1. a shorted capacitor of polar (Pca21) Hf0.5Zr0.5O2 (001) between Mo(110) electrodes, 8 cation planes thick, ordered alloy, bcc Mo strained to fit the film, abrupt single-domain model, polarization counted from cubic fluorite, with 1/2 O removed for each outermost cation at its top interface, polarized away from the top interface: LDA on r2SCAN+rVV10 geometries (remark: not checked against measurements; includes any change in the interface's reconstruction) energy change from the stoichiometric interface (relative to O2 at 0 K, uncorrected) 4.67 eV per O removed
2. short-circuited Ru(0001)/Hf0.5Zr0.5O2(111)/Ru(0001) capacitor with a polar Pca2_1 film, 6 cation planes thick, ordered alloy, hcp Ru strained to fit the film, abrupt single-domain model, polarization counted from cubic fluorite, with 1 O removed for each outermost cation at its top interface, polarized away from the top interface: LDA on r2SCAN+rVV10 geometries (remark: not checked against measurements; includes any change in the interface's reconstruction) energy change from the stoichiometric interface (relative to O2 at 0 K, uncorrected) 4.33 eV per O removed